Calculated properties

Q: What does r²SCAN give for Cu₃SiSe₂S₂ in C2?
A: The hyperbolic bandwidth is 0.00 eV and the average interband contribution to Im(ε) in the 800–2500 nm range is 5.0.

Task: estimate the r²SCAN result for CaGa₂Si₂ in P3̄m1.
Answer: hyperbolic bandwidth 0.09 eV and average interband contribution to Im(ε) in the 800–2500 nm range 5.0

Task: estimate the r²SCAN result for Mg5RhIn2 in I4/mmm.
Answer: hyperbolic bandwidth 0.00 eV and average interband contribution to Im(ε) in the 800–2500 nm range 53

Q: What does r²SCAN give for SrYMg2 in P4/mmm?
A: The hyperbolic bandwidth is 0.00 eV and the average interband contribution to Im(ε) in the 800–2500 nm range is 24.

Q: What does r²SCAN give for Hf₃Zr₃AlSb₂ in P6̄2m?
A: The hyperbolic bandwidth is 0.00 eV and the average interband contribution to Im(ε) in the 800–2500 nm range is 31.

Q: What does r²SCAN give for Rh₆CuZn in C2/m?
A: The hyperbolic bandwidth is 0.00 eV and the average interband contribution to Im(ε) in the 800–2500 nm range is 81.

Task: estimate the r2SCAN+rVV10 result for La₃P₂Se in P3̄m1.
Answer: hyperbolic bandwidth 0.00 eV and average interband contribution to Im(ε) in the 800–2500 nm range 3.9

Q: What does r²SCAN give for Ca2Rh4GeSb3 in P-4m2?
A: The hyperbolic bandwidth is 0.00 eV and the average interband contribution to Im(ε) in the 800–2500 nm range is 39.

Q: What does r²SCAN give for VNi₉In₂ in P4/mmm?
A: The hyperbolic bandwidth is 0.00 eV and the average interband contribution to Im(ε) in the 800–2500 nm range is 69.

Q: What does r²SCAN give for Y₂PS in P4/mmm?
A: The hyperbolic bandwidth is 0.00 eV and the average interband contribution to Im(ε) in the 800–2500 nm range is 3.3.

Task: estimate the r²SCAN result for Y₂Ir₃ZnGe₄ in P4̄m2.
Answer: hyperbolic bandwidth 0.00 eV and average interband contribution to Im(ε) in the 800–2500 nm range 37

Q: What does r²SCAN give for La₂Ag in I4/mmm?
A: The hyperbolic bandwidth is 0.00 eV and the average interband contribution to Im(ε) in the 800–2500 nm range is 34.

Task: estimate the r²SCAN result for Ta₅Nb in Cmmm.
Answer: hyperbolic bandwidth 0.00 eV and average interband contribution to Im(ε) in the 800–2500 nm range 13

Task: estimate the r²SCAN result for Co₃Pt in Pmm2.
Answer: hyperbolic bandwidth 0.00 eV and average interband contribution to Im(ε) in the 800–2500 nm range 45

Task: estimate the r²SCAN result for MgGa₂Ge in P4/mmm.
Answer: hyperbolic bandwidth 0.00 eV and average interband contribution to Im(ε) in the 800–2500 nm range 55

Q: What does r²SCAN give for Ca₃ZnAl₄ in Pmmn?
A: The hyperbolic bandwidth is 0.02 eV and the average interband contribution to Im(ε) in the 800–2500 nm range is 27.